{"formula": "Sc4Te5Se", "sg": "C2", "xc": "B1WC", "remark": "doubtful: it includes the strain energy of another functional's geometry", "enthalpy of mixing ΔH_mix from the R-3c end members Sc2Te3 and Sc2Se3 [meV atom⁻¹]": 12.76}
{"formula": "ordered Sc2Te0.5Se2.5", "sg": "C2", "xc": "OFR2", "remark": "doubtful: it includes the strain energy of another functional's geometry", "enthalpy of mixing ΔH_mix from the R-3c end members Sc2Te3 and Sc2Se3 [meV atom⁻¹]": 15.09}